BeFO$_{4}$PRa (No. 9) by r²SCAN => ⟨q$_{Bader}$⟩(Ra) 1.76 e, ⟨q$_{Bader}$⟩(Be) 1.77 e, ⟨q$_{Bader}$⟩(P) 3.88 e, ⟨q$_{Bader}$⟩(O) -1.63 e, ⟨q$_{Bader}$⟩(F) -0.90 e